DFT results

Y2FeCo3Si4 (P-4m2, #115), Rh_Co (site 2 of 3), site fraction 1/12 | DFT (PBEsol) | substitution energy -0.62 eV
NbWS3Se, Br substituting for Se in a sheet, 1 in 6 | DFT (PBEsol) | density of states within about 0.4 eV of the Fermi level 0.418 states/eV per atom
CdI3 (C2, #5), V_I^× (site 1 of 4), 32-atom supercell | r2SCAN+rVV10 | net spin moment of the cell 1 μB | largest spin moment on one atom 0.207 μB
φ-AgIn2, Ir_Ag, site fraction 1/8 | DFT (r2SCAN) | density of states within about 0.4 eV of the Fermi level 0.374 states/eV per atom
Y3Pd2Si3 (P21/m), neutral Pd vacancy, 32-atom cell | DFT (r2SCAN) | mean outward shift of the defect site's first shell of neighbours 0.057 Å | largest shift of a host atom 0.168 Å
Pb3Sn2SeTe4 (I4/mmm, #139), (110) face, 12.6 Å thin film | HISS | ionization energy 4.51 eV
ZrCo6Si6 (P6/mmm), (10-11) surface, 3.7 Å film | DFT (PBEsol) | surface energy 2.39 J/m²
ordered PtS1.5Se0.5, V_S^× (site 1 of 3) in a sheet, 36-atom host supercell, chemical potentials taken from the elemental phases | optPBE-vdW (remark: doubtful: it includes the strain energy of another functional's geometry) | formation energy 1.77 eV
Ca2PtAu (Amm2, #38), (010) face, 3.9 Å thin film | DFT (LDA) (remark: doubtful: it includes the strain energy of another functional's geometry) | surface energy 0.93 J/m²
Pd4P (I4_1/a, #88), (110) face, 5.4 Å thin film | DFT (r2SCAN) | mean distance to the nearest neighbour 2.300 Å | distance between the film's outermost nuclei 4.089 Å | shortest distance between two atoms 2.275 Å
Fr2TaOCl5 (I4mm, #107) | PET-MAD-S 1.6 (machine-learned potential) | bulk modulus 15 GPa
ordered ZrIn0.5Al0.5 (P4/mmm, #123), V_Al^×, 32-atom host supercell, chemical potentials taken from the elemental phases | MACE-MPA-0 (machine-learned potential) | formation energy 2.49 eV
CdI2-type hafnium ditelluride, As_Te, site fraction 1/18 | SOGGA | density of states within about 0.4 eV of the Fermi level 0.252 states/eV per atom
TaPd (P4/mmm, #123) | WC | volume 15.8 Å³ per atom
Ti2CoNi3Al10 (Amm2, #38) | DFT (r2SCAN) | density of states within about 0.4 eV of the Fermi level 0.346 states/eV per atom | energy of mixing from TiNi2Al5 and TiCo2Al5 in the I4/mmm structure 0.207 meV/atom
MgAgSn (F-43m, #216), (110) face, 18.2 Å thin film | r2SCAN+SOC | density of states within about 0.2 eV of the Fermi level 0.386 states/eV per atom
NiPt, (001) film, about 8 Å thick, with Fe for the outermost Ni | DFT (PBEsol) | density of states within about 0.2 eV of the Fermi level 1.023 states/eV per atom | spin polarisation near the Fermi level -39.31 % | largest spin moment on one atom 3.236 μB
MgPt5Ag2 (I4/mmm, #139), (100) face, 7.9 Å thin film | DFT (r2SCAN) | surface energy 1.71 J/m²
Ti3Mo3Ge2Si (P-62m, #189), (10-10) face, 6.0 Å thin film | DFT (r2SCAN) | mean distance to the nearest neighbour 2.508 Å | distance between the film's outermost nuclei 4.248 Å | shortest distance between two atoms 2.430 Å
SrRhCoO6 (P312), neutral O interstitial, 27-atom cell | DFT (r2SCAN) | largest shift of a host atom 0.760 Å
Mn3PtS8 (R-3m, #166), Pt_S^× (next to 3 Mn), 24-atom supercell | PBEsol0 | calculated widest gap near the Fermi level 1.128 eV | calculated gap between filled and empty levels 1.128 eV | net spin moment of the cell 18 μB | largest spin moment on one atom 3.560 μB
Pb3Sn2Se2Te3 (C2/m, #12) | PET-OMAD-S (machine-learned potential) | formation energy -0.40 eV per atom
HgZnO2 (I-42d), (110) surface, 7.0 Å film | PBEsol+D3(BJ) | ionization energy 5.83 eV
Sr2SbSnP (P2_1/m, #11), (010) face, 17.6 Å thin film | hybrid DFT (HSE06) | calculated band gap 0.75 eV